Simulation summary

Calculations on a (110) slab of barium magnesium fluoride in Cmc2$_{1}$ (F termination above Mg, from the bulk band edges) with hybrid DFT (HSE06) yield an IP of 9.60 eV.
With r2SCAN with HSE06 band edges, we obtain for a native Al interstitial in strontium aluminum fluoride in P2$_{1}$/c (in the growth regime where the defect forms most readily) (remark: further charges may be stable) a defect formation energy of the +3 charge state for E$_{F}$ at the valence band edge of -16.03 eV, a defect formation energy of the +2 charge state for E$_{F}$ at the valence band edge of -8.62 eV and a defect formation energy of the +1 charge state for E$_{F}$ at the valence band edge of -2.71 eV.
Calculations on an arsenic–indium divacancy in CuAu-type In$_{0.5}$Ga$_{0.5}$As (ordered mixed crystal) with DFT (r2SCAN) yield an E(+1/0) - E$_{VBM}$ of -0.01 eV.
With r2SCAN+rVV10, we obtain for AgPSe$_{4}$ in C2/c a vertical distance between the top and bottom atoms of a layer of 6.32 Å, a single-layer strain on separation from the parent crystal of 0.0 %, a bulk interlayer spacing of 8.80 Å and a shortest distance between atoms in adjacent layers of 3.66 Å.
With hybrid DFT (HSE06), we obtain for a (100) slab of Ag$_{2}$BaSiSe$_{4}$ in I$\bar{4}$2m (2 Se termination above BaAg$_{2}$Si, from the bulk band edges) an IP of 5.11 eV.
With hybrid DFT (HSE06), we obtain for a randomly mixed alloy of SrZnAs$_{0.733}$Sb$_{0.267}$F in P4/nmm a calculated E$_{gap}$ with SO coupling of 1.11 eV and a calculated band gap bowing parameter of 0.13 eV.
With DFT (r2SCAN), we obtain for a (111) slab of ZnCo$_{3}$C in Pm$\bar{3}$m (half a plane of C termination above Co$_{3}$Zn) an outward shift δz of outer C atoms with respect to mid-slab of -0.10 Å.
With DFT (r2SCAN), we obtain for a (0001) slab of Sc$_{2}$GeS in R$\bar{3}$m (half a plane of S termination above Sc) an outward shift δz of outer S atoms with respect to mid-slab of -0.14 Å.